First-principles data

r2SCAN+rVV10 predicts that polar orthorhombic (Pca21) ZrO2 with Sr on 3.12% of the cation sites and compensating vacancies on 1.56% of the O sites (clamped to the polar phase's (111) plane at -2% biaxial strain, in its own lowest orientation, one quasi-random Zr31SrO63 cell) has an average effective coordination number of Sr of 6.3, an average first-shell bond length of Sr of 2.429 Å, an average effective coordination number of Zr of 6.7, an average first-shell bond length of Zr of 2.130 Å, an average effective coordination number of O of 3.4 and an average first-shell bond length of O of 2.131 Å. r2SCAN+rVV10 predicts that strontium-doped HfO2 in the polar Pca2_1 phase, Sr on 3.12% of cation sites with compensating V_O on 1.56% of O sites (clamped to the polar phase's (001) plane at +1% biaxial strain, in its own lowest orientation, one quasi-random Hf31SrO63 cell) has an average effective coordination number of Sr of 6.2, an average first-shell bond length of Sr of 2.440 Å, an average effective coordination number of Hf of 6.6, an average first-shell bond length of Hf of 2.131 Å, an average effective coordination number of O of 3.3 and an average first-shell bond length of O of 2.132 Å.